Calculated properties

Y3RhIr2Zn2Sn [Amm2, #38] was studied in r2SCAN, where its electric field gradient asymmetry η at the tin nucleus equals 0.25.

Within r2SCAN+rVV10 with HSE06 band edges, a bilayer with PtSTe on top of PbI2 is found to have a conduction band offset (top layer relative to the bottom layer) of 0.591 eV.

BaMnRuAs2 [I-4m2, #119] was studied in r2SCAN + SOC, where its m_L(Mn) with spins along the c direction equals 0.028 μB, its m_L(Ru) with spins along the c direction equals 0.052 μB, its Mn orbital magnetic moment (spin quantization axis along a) equals 0.032 μB, its Ru orbital magnetic moment (spin quantization axis along a) equals 0.031 μB and its As orbital magnetic moment (spin quantization axis along a) equals 0.005 μB.

Within r2SCAN + SOC, Cu2FeGaO4 [P-3m1, #164] is found to have a m_L(Fe) with the spin axis along [−0.13 −0.25 1] of 0.024 μB and a Fe orbital magnetic moment (spin quantization axis along a) of 0.017 μB.

Ta2Rh3Pt3 [Pmmm, #47] was studied in r2SCAN, where its V_zz at the Ta nucleus equals 0.51 ×10²¹ V/m², its electric field gradient asymmetry η at the tantalum nucleus equals 0.50, its size of the Ta NMR quadrupolar coupling C_Q equals 39.2 MHz and its highest zero-field quadrupole resonance frequency of the Ta nuclei equals 8.20 MHz.

Within r2SCAN + SOC, Y2Ru3Zn [R-3m, #166] is found to have a magnetocrystalline anisotropy coefficient of 0.86 MJ/m³ and a magnetocrystalline anisotropy energy of 0.19 meV per magnetic atom.

Mobile electrons in ordered GeTe0.5Se0.5 [Pmc2_1, #26] was studied in HSE06 + SOC, where its Seebeck coefficient (1e+19 cm⁻³ doping, 300 K) equals -239 uV/K.

Substitutional aluminum on the tin site (AlSn) in SrSnTeO6 [P312, #149] (in the growth limit that most favours this defect) was studied in r2SCAN with HSE06 band edges (remark: further charges may be stable), where its formation energy (E_F = E_g/2) equals 0.94 eV.

Within r2SCAN+U with HSE06's shift, silicon lanthanum aluminum oxide glass (La/(Si+La+Al) = 0.28, Al/(Si+La+Al) = 0.27) (remark: a learned potential made the glass) is found to have a calculated Tauc bandgap E_g of 6.312 eV and a refractive index n at λ = 633 nm of 1.718.

Within r2SCAN, K3Hg4F12 [Im-3] is found to have a V_zz at the Hg nucleus of 8.49 ×10²¹ V/m² and an electric field gradient asymmetry η at the mercury nucleus of 0.00.

Within r2SCAN, Ba8Pd2In3 [C2/m] is found to have a V_zz at the Pd nucleus of 6.62 ×10²¹ V/m², an electric field gradient asymmetry η at the palladium nucleus of 0.41, a size of the Pd NMR quadrupolar coupling C_Q of 106 MHz and a highest zero-field quadrupole resonance frequency of the Pd nuclei of 30.7 MHz.

Within r2SCAN+rVV10 with HSE06 band edges, α-Ge3N4(10-10) on top of cubic CsPbF3(110) (remark: this method missed its lab check) is found to have a conduction band offset (film relative to the substrate) of 0.60 eV.

Within r2SCAN + SOC, NiPd2Pt2 [I4/mmm] is found to have a m_L(Ni) with spins along the c direction of 0.027 μB, a m_L(Pd) with spins along the c direction of 0.025 μB, a m_L(Pt) with spins along the c direction of 0.087 μB, an orbital magnetic moment of nickel with spins along [110] of -0.009 μB, an orbital magnetic moment of palladium with spins along [110] of 0.014 μB and an orbital magnetic moment of platinum with spins along [110] of 0.123 μB.

GaGeCl [Cmcm, #63] was studied in r2SCAN+rVV10 shifted to the HSE06 gap, where its coefficient of direct absorption for 589 nm light equals 6.9 per μm.

Holes in Sb3SeS3 [P-1] was studied in r2SCAN + SOC (remark: The undoped crystal's own electrons and holes change the coefficient by 10 μV/K or more up to 10²¹ per cm³ at 300 K, up to 10²¹ at 600 K and up to 10²¹ at 900 K, and the second set's often at heavier doping and lower temperature too. Those values, of which some even have their sign reversed, hang on the overlap, and on giving electrons and holes the same relaxation time. r2SCAN can close a real gap. HSE06 gives these bands no gap), where its Seebeck coefficient (1e+20 cm⁻³ doping, 900 K) equals -5 uV/K.

BaIr2Ge2 [I4/mmm] was studied in r2SCAN, where its size of the Ir NMR quadrupolar coupling C_Q equals 208 MHz and its highest zero-field quadrupole resonance frequency of the Ir nuclei equals 104 MHz.

2-MnP4 (structure from r2SCAN relaxation) was studied in G0W0@HSE06, where its calculated min. direct gap equals 1.24 eV. In the lab, MnP4 (monoclinic 8-layer (8L), C2/c) shows a band gap of 0.28 eV (single crystal, thermal gap, twice the resistivity activation energy, resistivity vs temperature).

Within r2SCAN, MnPt6Au [P4/mmm, #123] is found to have a size of the Au NMR quadrupolar coupling C_Q of 40.6 MHz and a highest zero-field quadrupole resonance frequency of the Au nuclei of 20.3 MHz.

Within r2SCAN+rVV10, NaSrAg2Te4 [I4mm] is found to have a visible light transmittance of a 10 nm film of 73 %.

I4/mmm Bi2O2Se(101) on Fm-3m Na2Se(110) was studied in r2SCAN+rVV10 with HSE06 band edges, where its conduction band offset (film relative to the substrate) equals -2.32 eV.

Within r2SCAN, V2CrZn [P4/mmm] is found to have an energy above hull (E_hull) of 75 meV atom⁻¹.

Li3MoCl6 [P-31c, #163] was studied in r2SCAN + SOC, where its m_L(Cl) with spins along the c direction equals 0.002 μB and its orbital magnetic moment of chlorine with spins along [1 −1 0] equals 0.002 μB.

TaNbCu2Al2 [Amm2] was studied in r2SCAN, where its interstitial electron count per f.u. equals 0.19.

Within r2SCAN+rVV10, RbPuAu2Sb2 [P-3m1, #164] is found to have an average Rb Bader charge of 0.76 e, an average Pu Bader charge of 1.57 e, an average Au Bader charge of -0.85 e and an average Sb Bader charge of -0.32 e.